Computed values

* PbHf$_3$O$_8$ (space group Immm, #71): r²SCAN+rVV10 volume 13 Å³ per atom
* Pb$_2$Ru (space group I4/mcm, #140), at p = 1.5 GPa: DFT-HSE06 (remark: without LO-TO splitting) top optical phonon 194 cm⁻¹